Calculated properties

Crystal  Space group  Theory  Real part of the relative permittivity at 633 nm  Dielectric loss factor ε″ at 633 nm wavelength
MnFe3Rh4  P4/mmm  DFT (r2SCAN)  9.7  30
Y<sub>6</sub>P<sub>2</sub>Te<sub>3</sub>S  C2/m  r2SCAN+rVV10  2.5  9.6
NdNi2Si2  I4/mmm  DFT (r2SCAN)  -0.46  9.3
AlRh<sub>5</sub>Hf<sub>2</sub>  Pbam  DFT (r2SCAN)  14  23
GaMg<sub>2</sub>Ca  Cmcm  DFT (r2SCAN)  -13  28
Y2RuGa8  P4/mmm  DFT (r2SCAN)  -4.9  29
ZnPdY<sub>2</sub>  P4/mmm  DFT (r2SCAN)  -5.8  9.6
AgPdSrSi<sub>2</sub>  I-4m2  DFT (r2SCAN)  -6.1  10
Tl<sub>3</sub>Rh<sub>2</sub>Ca<sub>2</sub>  C2/m  DFT (r2SCAN)  -2.2  19
AlMg<sub>3</sub>Ca<sub>4</sub>  P4/mmm  DFT (r2SCAN)  -6.8  11
BaMgPtGa2  Imm2  DFT (r2SCAN)  -10  20
SnAl<sub>6</sub>Ga<sub>12</sub>  R-3m  DFT (r2SCAN)  -43  29
Al<sub>3</sub>Cu<sub>2</sub>Hf<sub>2</sub>  Cmcm  DFT (r2SCAN)  0.12  25
SnRuCoMn  F-43m  DFT (r2SCAN)  10  23
In<sub>4</sub>Ni<sub>2</sub>MgCa  Amm2  DFT (r2SCAN)  0.31  19
Hf2CAs  R3m  DFT (r2SCAN)  11  11
Sn<sub>2</sub>Ga<sub>2</sub>Ba  I4/mmm  DFT (r2SCAN)  7.8  21
Al<sub>2</sub>Ag<sub>3</sub>Y  Cmcm  DFT (r2SCAN)  -3.9  17
La2Pt4InSn  P-3m1  DFT (r2SCAN)  -3.9  9.4
AlAu<sub>8</sub>Hf<sub>2</sub>  Immm  DFT (r2SCAN)  -3.2  20
Ga<sub>2</sub>Pd<sub>5</sub>YLa  P4/mmm  DFT (r2SCAN)  -4.5  21
Sr2Zn4Ge3Si  P-4m2  DFT (r2SCAN)  14  16
NiMn<sub>2</sub>Hf<sub>3</sub>  P4/mmm  DFT (r2SCAN)  2.4  18
Ga<sub>16</sub>Pd<sub>7</sub>Zr<sub>6</sub>  Fm-3m  DFT (r2SCAN)  3.7  25